{"formula": "theta-Al2O3", "sg": "C2/m", "case": "F on O's site next to Ga on Al's site, charge 0, spin 1/2, on the Al site with 4 O at a mean 1.77 Å and the O site with 3 Al at a mean 1.83 Å, about Cs symmetry", "xc": "HSE06", "remark": "this charge is never the stable one", "summed spin population Σρ(Al) [electrons]": 0.06, "summed spin population Σρ(F) [electrons]": 0.12, "summed spin population Σρ(Ga) [electrons]": 0.45, "summed spin population Σρ(O) [electrons]": 0.36}